Formula & Symmetry & System & Functional & Remark & Result \\
\hline
TaP & I4$_{1}$md, no. 109 & Te-on-P substitution (TeP), 1-in-18 replacement & HSE06 & - & computed E$_{gap}$ (HOMO-LUMO) 0.000 eV \\
Pb$_{5}$Sn$_{3}$S$_{4}$Se$_{4}$ & Pmm2, no. 25 & As-on-S substitution (AsS) (site 3 of 4), 25% As substitution & HSE06 & - & computed E$_{gap}$ (HOMO-LUMO) 0.000 eV \\
Cd$_{7}$S$_{6}$Se & R3m, no. 160 & neutral H at an interstitial site (H$_{i}$), 42-atom host supercell & HSE06 & - & computed E$_{gap}$ (HOMO-LUMO) 0.000 eV \\
V$_{2}$O$_{5}$ & P$\bar{1}$, no. 2 & Y-on-vanadium substitution (Y$_{V}$) (5-fold site), 1-in-8 replacement & HSE06 & - & computed E$_{gap}$ (HOMO-LUMO) 2.056 eV; total magnetization of the cell 2 μB; highest spin moment of any atom 1.352 μB \\
In$_{3}$Ga$_{4}$AsSb$_{6}$ & Cm, no. 8 & neutral antisite In on the Sb sublattice (InSb) (site 1 of 6), 42-atom host supercell & PBEsol & - & computed E$_{gap}$ (HOMO-LUMO) 0.000 eV \\
chalcopyrite CuAlTe$_{2}$ & - & Fe-on-Cu substitution (FeCu), 1-in-8 replacement & evGW@r2SCAN & - & computed E$_{gap}$ (HOMO-LUMO) 0.408 eV \\
RbK2Bi & P-6m2, no. 187 & - & AM05 & - & computed E$_{gap}$ (HOMO-LUMO) 0.029 eV \\
Cu2HgSnTe4 & I-42m, tetragonal & Re substitutional on Hg, 1 in 4 & PBEsol & doubtful: the moment doesn't fit the electron count, so bands are partly filled on this k-mesh & computed E$_{gap}$ (HOMO-LUMO) 0.000 eV \\
CuWO$_{3}$F$_{2}$ & P2$_{1}$/m, no. 11 & Fe-on-Cu substitution (FeCu), 1-in-4 replacement & HSE06 & - & computed E$_{gap}$ (HOMO-LUMO) 0.438 eV; total magnetization of the cell 7 μB; highest spin moment of any atom 4.247 μB \\
Ga$_{3}$Al$_{3}$N$_{5}$P & Cm, no. 8 & neutral missing N atom (VN) (site 4 of 5), 36-atom host supercell & HSE06 & - & computed E$_{gap}$ (HOMO-LUMO) 0.000 eV \\
Ga$_{3}$Al$_{3}$P$_{4}$As$_{2}$ & P3m1, no. 156 & neutral missing Al atom (VAl) (site 3 of 3), 48-atom host supercell & LDA & - & computed E$_{gap}$ (HOMO-LUMO) 0.000 eV \\
In$_{5}$GaP$_{4}$Sb$_{2}$ & C222, no. 21 & neutral antisite In on the P sublattice (InP), 24-atom host supercell & mBEEF & - & computed E$_{gap}$ (HOMO-LUMO) 0.000 eV \\
In$_{5}$GaN$_{6}$ & Cm, no. 8 & O-on-N substitution (ON) (site 6 of 6), 16.7% O substitution & r2SCAN & - & computed E$_{gap}$ (HOMO-LUMO) 0.000 eV \\
chalcopyrite CdSnP$_{2}$ & - & Ni-on-Cd substitution (NiCd), 10% Ni substitution & PBEsol & - & computed E$_{gap}$ (HOMO-LUMO) 0.000 eV \\
In$_{2}$TeSe & P$\bar{6}$m2, no. 187 & As-on-Te substitution (AsTe), 25% As substitution & r2SCAN+D3(BJ) & - & computed E$_{gap}$ (HOMO-LUMO) 0.000 eV \\
Hg3Zn5S5Se3 & P3m1 & I substituting for Se (next to 4 Hg), 1 in 9 & HSE06 & - & computed E$_{gap}$ (HOMO-LUMO) 0.000 eV \\